crystal  symmetry  method  result
Pr₄Bi₃  I4̄3d, #220  r2SCAN+rVV10  Bader partial charge averaged over Pr sites 1.27 e; Bader partial charge averaged over Bi sites -1.69 e
strontium chromite  P4/mbm, #127  r2SCAN+U shifted to the HSE06 gap  direct-transition absorption coefficient α(589 nm) 0.00 per μm; theoretical maximum power conversion efficiency of a 0.5 μm thick solar cell from direct absorption 14.9 %
MgInF₅  C2/c, #15  HSE06  computed bandgap 7.07 eV
RbNiIrCl6  P312  r2SCAN+U+rVV10  hole effective mass m_h* in the (001) plane 6.1 m_0; effective mass of holes in the c direction 11 m_0